monoclinic NiPdZn10 in #12 by PET-OMat-S (machine-learned potential) -> bulk modulus B 96 GPa
MgVRh2 in P4/mmm by r2SCAN -> basal-plane resistivity scaling figure of merit (ρ0λ) 8.840 10⁻¹⁶ Ω m², c-axis resistivity–mean free path product 6.408 10⁻¹⁶ Ω m²
orthorhombic BaCa5HfO8 in #71 by PBEsol -> bulk modulus B 101 GPa
HfTeH2 in R-3m by TM (remark: doubtful: it includes the strain energy of another functional's geometry) -> E_f -0.62 eV per atom
TiCuGe in P4/nmm by r2SCAN+SOC -> D(E) averaged from about 0.2 eV below to about 0.2 eV above EF 0.452 states/eV per atom
Na2HgSiS4 in I-42m by MACE-MPA-0 (machine-learned potential) -> average volume per atom 25.3 Å³ per atom
triclinic ZnIn3PTe4 in #1 by HSE06 -> average volume per atom 32.2 Å³ per atom
hexagonal Mg3Sc3Rh2 in #189 by MS-PBEl -> average volume per atom 20.2 Å³ per atom
tetragonal BaMg2Sb2 in #139 by PET-OMAD-S (machine-learned potential) -> lowest zone-center optical phonon frequency (negative if imaginary) 57.97 cm-1
cubic Mg2NiPd in #225 by HSE06 (remark: doubtful: a missing or small moment may come from starting with too little spin, or none) -> lowest zone-center optical phonon frequency (negative if imaginary) 125.2 cm-1
rhombohedral SrPtCuZn in #160, +1.6% uniaxial strain along [1-100] by PET-OMat-S (machine-learned potential) -> average volume per atom 22.3 Å³ per atom
K2ScInCl6 in R-3 by MACE-MPA-0 (machine-learned potential) -> bulk modulus B 15 GPa